amorphous Si3N4 with surface densities of 4.3 NH2 and 4.3 NH per nm², reaction [CH3O3S]* + Hf(NMe2)4 → NMe2* + [CH3O3S]Hf(NMe2)3 (Hf(NMe2)4 = tetrakis(dimethylamido)hafnium) at a full inhibitor layer of methanesulfonic acid (bound by MeSO3H + NH2* → CH3SO3* + NH3; 3.4 per nm²), less one molecule per cell,, supercell area of 1.16 nm²
functional: HSE06-D3(BJ)//r²SCAN+rVV10
remark: not checked against measurements; its edge-sharing tetrahedra may be unusually reactive; one patch of a glass that a learned potential made; the separated products may be too high; the slab has a lower form
reaction energy (from the separated reactants to the separated products): -0.57 eV

H-covered Ge(110) surface, apart from the reacting sites, reaction GeH3* → GeH* + H2(g) (elimination from an adsorbed fragment; the group's H leaves with one of its own H atoms) at two bonded surface atoms (Ge-GeH3 and Ge-H), surface supercell of 1.36 nm²
functional: r²SCAN+rVV10
remark: the saddle covers only part of the step; the surface rearranged as it relaxed
H-H distance at the transition state (a bond that the reaction forms): 1.19 Å
Ge-H distance at the transition state (a bond that the reaction breaks, shorter of two): 1.65 Å
Ge-H distance at the transition state (a bond that the reaction breaks, longer of two): 1.75 Å
lower bound on the transition state's imaginary frequency: 943 cm-1

amorphous In-Ga-Zn oxide (In:Ga:Zn = 4:1:1), O atom (bonded to 3 In; 2.58 Å from the defect) at interstitial H (charge -1; as H on metal; nearest metals In at 1.8 Å, In at 2.0 Å, In at 2.4 Å, In at 3.2 Å and In at 3.6 Å)
functional: LAK on r²SCAN geometries
remark: such values missed their lab check; a learned potential made the glass; the structure isn't a minimum in HSE06; usually not the lowest form at this charge; includes a lasting rearrangement of the glass; the sign means little, as η is near 1
quadrupole coupling C_Q of ¹⁷O: -4.35 MHz

reaction SiCH3* → CH3* + Si* on Si-terminated CoSi2(111) precovered with 16.1 Si per nm², A = 1.12 nm²
functional: rev-vdW-DF2
remark: this method missed its lab check on clean surfaces' barriers
activation barrier from the adsorbed reactant: 1.84 eV
reverse activation barrier from the separately adsorbed products: 2.14 eV
energy of the transition state less that on the clean surface, both relative to the gas: 1.11 eV

subsurface interstitial H under the Ru/Si-terminated CsCl-type RuSi(110) surface, 1.4 H atoms/nm², most stable site up to 2.15 Å deep
functional: BEEF-vdW on rescaled rev-vdW-DF2 geometries
remark: the same calculation in rev-vdW-DF2 missed its lab check on pure metals
absorption energy (H taken from gaseous ½ H2, negative if exothermic): 1.10 eV
energy relative to H on the surface: 1.15 eV

amorphous mixed oxide of indium, gallium and zinc in the atomic proportions 4:2:3, O atom (of a hydroxyl; neighbours Zn at 2.12 Å (which has 5 O), In at 2.24 Å (6 O), In at 2.31 Å (6 O); H at 0.996 Å; 1.0 Å from the defect) at interstitial H (charge -1; as a hydroxyl; nearest metals In at 2.3 Å, In at 2.5 Å, Zn at 2.5 Å, In at 2.6 Å and In at 2.8 Å)
functional: HSE06 on r²SCAN geometries
remark: such values missed their lab check; a learned potential made the glass; metals trap two of the electrons, and in HSE06 such forms are almost never as stable as charge +1
quadrupole coupling C_Q of ¹⁷O: -4.16 MHz
field-gradient asymmetry η: 0.74

amorphous mixed oxide of indium, gallium and zinc in the atomic proportions 1:3:2, O atom (neighbours Ga at 1.75 Å (which has 3 O), Ga at 1.86 Å (4 O); 2.83 Å from the defect) at an O vacancy holding one H (charge +1; as H on metal; the missing O was bonded to 2 Ga and 1 Zn; nearest metals Ga at 1.9 Å, Zn at 1.9 Å, Ga at 2.4 Å, Ga at 3.7 Å and Zn at 3.9 Å)
functional: LAK on r²SCAN geometries
remark: such values missed their lab check; a learned potential made the glass
quadrupole coupling C_Q of ¹⁷O: -5.54 MHz
field-gradient asymmetry η: 0.80

substrate-free ZrO2 film 6 cation layers thick, cut parallel to the (-111) plane of the monoclinic P21/c crystal, 2 H2O adsorbed on each surface per 44 Å² cell
functional: r²SCAN+rVV10
remark: not checked against measurements
mean cation Bader charge in cation layer 1 (counted from the surface, mean of both faces): 2.67 e
mean cation Bader charge in cation layer 2 (counted from the surface, mean of both faces): 2.68 e
mean cation Bader charge in cation layer 3 (counted from the surface, mean of both faces): 2.68 e

clean Ru(0001), reaction [C6H17NSi2]H* + Hf(NMe2)4 → [C6H17NSi2]Hf(NMe2)3* + HNMe2 (Hf(NMe2)4 = tetrakis(dimethylamido)hafnium) at a full inhibitor layer of hexamethyldisilazane (bound by SiMe3(NHSiMe3) → Si2C6H18N* + ½ H2; 1.9 per nm²), 1.57 nm² supercell, gas pressure 10 Pa
functional: transition-state theory on r²SCAN+rVV10
remark: not checked against measurements; other bonds change too; with estimated vibrations
log10 of the rate constant of desorption of the gaseous product in s⁻¹ (250 °C): 9.5
log10 of the reaction probability per collision (250 °C): -6.3

wurtzite Al0.75Sc0.25N with Ga on 50% of the cation sites, stress-free, one quasi-random Ga24Sc12Al12N48 cell, uniform polarization reversal through the layered hexagonal structure
functional: DFT-PBEsol
spontaneous polarization (half the charge switched along c): 121.0 μC/cm²

InGaZnO4 (indium gallium zinc oxide) in P2/m, monoclinic, O-site S, Ga and Zn ordered in rows, charge +1, spin 1/2, on the O site with 2 Ga and 2 Zn at a mean 2.03 Å, about Cs symmetry, nucleus: O with 1 Zn at 1.95 Å and 3 In at 2.17 to 2.18 Å, 2.94 Å from the atom with the most spin
functional: DD-PBE0 on HSE06 geometries
remark: this charge is never the stable one
isotropic ¹⁷O hyperfine coupling a: -16.5 MHz
axial ¹⁷O hyperfine coupling b (A∥ = a + 2b): -11.7 MHz
quadrupole coupling eQVzz/h of ¹⁷O: -0.85 MHz
net spin on the atom (in its Voronoi cell): 0.069 electrons

H2SO4-aided aqueous reaction of water with the SiO2 model cluster SiF3-OSi(OH)3 that breaks the Si–O bond, extra explicit H2O: 3, etchant: 1 mol/L, preassociated, mechanism: associative
functional: ωB97M-V/SMD//B3LYP-D4
remark: this method missed its lab check; the vibrations don't confirm a saddle
electronic energy of the fourth transition state relative to the separated reactants (Si-O breaks): -21.5 kJ/mol

reactant complex of the gas-phase reaction Ru(C2H5)Cp(CO) + Si(OH)(CH3)(OSiH3)2 → RuH(OSi(CH3)(OSiH3)2)(C2H5)Cp(CO), singlet; second reactant: a molecular model of a silanol beside a methyl; surface modeled: a low-k organosilicate
functional: r²SCAN-D4//ωB97X-D3(BJ)
remark: not checked against measurements
enthalpy at 298 K relative to the separated reactants: -44.8 kJ/mol

product complex (PC) for the ligand exchange MoO2F2(g) + Al(C2H5)3(g) → MoO2(C2H5)F(g) + Al(C2H5)2F(g), S = 0
functional: ωB97M-V//ωB97X-D3(BJ)
remark: not checked against measurements
enthalpy at 298 K relative to the separated reactants: -207.4 kJ/mol

aqueous-phase reaction of HF and H3O⁺ with the Si cluster model Si(OH)3-SiH3 that breaks the Si–Si bond, extra explicit H2O: 3, etchant: 1 mol/L, preassociated, mechanism: associative
functional: PBE0-D3(BJ)/SMD//B3LYP-D4
remark: this method missed its lab check; the change with temperature is unreliable
log10 of the Eyring rate per bond in s⁻¹ (80 °C, 1 mol/L of preassociated etchant): -3.5

AlN(0001), with NH2 on three in four of the top Al atoms and NH3 on the rest, F atom (in C4HF5; bonded to C; F-C 1.32 Å; one of 2 alike) of reacted hexafluorobutadiene (split into C4HF5 (with H from the slab, on N) and F (with no bond to the surface)), coverage 1.00 per nm²
functional: PBEsol ΔSCF on r²SCAN+rVV10 geometries
remark: its lab check passed, but had no case like this; the slab has an unscreened polarization field; the slab's own field lowers the top's lines by roughly 0.55 eV against the substrate's; other products may be lower
core-level F 1s binding energy (from the vacuum level of the adsorbate-free surface, calibrated to one measured line): 691.94 eV

gas-phase reaction SnH3(CF3) → SnH2 + CHF3
functional: transition-state theory on CCSD(T)//PBE0-D3(BJ)
remark: not checked against measurements
log10 of the high-pressure rate constant in s⁻¹ (200 °C): -10.8
log10 of the high-pressure rate constant in s⁻¹ (300 °C): -6.5
log10 of the high-pressure rate constant in s⁻¹ (400 °C): -3.5

amorphous Al2O3 with 7.2 OH per nm², reaction C3H9Si* + H2 → C3H10Si + H* at a full inhibitor layer of hexamethyldisilazane (bound by SiMe3(NHSiMe3) + H* → SiC3H9* + SiC3H11N; 2.7 per nm²), 1.11 nm² cell
functional: rev-vdW-DF2//r²SCAN+rVV10
remark: r2SCAN+rVV10 missed its lab check on layers' densities and losses; one patch of a glass that a learned potential made; the slab has a lower form
activation barrier (from the adsorbed state): 2.18 eV
transition-state energy (relative to the separated reactants): 2.13 eV
reaction energy (from the separated reactants to the adsorbed products): 1.00 eV
reaction energy (from the separated reactants to the separated products): 1.25 eV
desorption energy of the gaseous product: 0.25 eV

bare Cu2O(111) surface, ordered monolayer of the amine C8H19N (R-NH2 → RNH2*, R = octyl), coverage 4.84 molecules nm⁻², 3 per surface cell
functional: optB88-vdW on rev-vdW-DF2 geometries
remark: not checked against measurements; a non-stoichiometric surface may be more stable; not every molecule is bonded to the surface; includes a rearrangement of the surface
reaction energy per molecule (from the uncoated surface and the gas, negative if favourable): -2.20 eV

gas-phase dissociative electron attachment e⁻ + c-Si5H10 → H9Si5⁻ (SMILES [SiH]1[SiH2][SiH2][SiH2][SiH2]1) + H, parent molecule: cyclopentasilane
functional: PBE0-D3(BJ)//ωB97X-D3(BJ)
remark: not checked against measurements
thermochemical threshold energy at 0 K: 1.13 eV

Ho-doped polar orthorhombic Hf0.5Zr0.5O2 (Pca2₁) with Ho on 6.25% of cation sites and charge-compensating vacancies on 1.56% of O sites, 0 GPa, Hf15Zr15Ho2O63 quasirandom supercell, single configuration
functional: DFT-r2SCAN
remark: not checked against measurements
Hill bulk modulus: 208 GPa
Hill shear modulus: 103 GPa

amorphous SiO2 film surface with an areal OH density of 4.1/nm², (cyclopentadienyl)tris(dimethylamido)hafnium adsorbed on a full inhibitor layer of benzotriazole (bound by benzotriazole + OH* → C6H4N3* + H2O; 2.1 per nm²), supercell area of 1.45 nm²
functional: transition-state theory on HSE06-D3(BJ)//r²SCAN+rVV10
remark: not checked against measurements; one patch of a glass that a learned potential made; the slab has a lower form; with estimated vibrations
Arrhenius activation energy of molecular desorption (250 °C): 0.96 eV
log10 of the rate constant of molecular desorption in s⁻¹ (150 °C): 7.6
log10 of the rate constant of molecular desorption in s⁻¹ (250 °C): 9.8
log10 of the rate constant of molecular desorption in s⁻¹ (350 °C): 11.3

aqueous conversion of [Cd(NH2OH)(H2O)5]²⁺ (octahedral, singlet, ligand bound by 1 amine N, protonated at O on N) to [Cd(NH2OH)(H2O)6]²⁺ (pentagonal bipyramidal, singlet, ligand bound by 1 amine N, protonated at O on N), balanced by liquid water; ligand, in any protonation state: hydroxylamine
functional: r²SCAN-D4/SMD//B3LYP-D4 with no outer waters
remark: not checked against measurements
standard Gibbs energy change at 25 °C: 7.8 kJ/mol

Ti(CH3)(NH)Cl3 on the mixed nitrogen/titanium-terminated TiN (100) surface
functional: RPBE//rev-vdW-DF2
remark: the same calculation in rev-vdW-DF2 missed its lab check
formation energy (against Ti(s), CH4(g), HCl(g), NH3(g) and H2(g)): -4.19 eV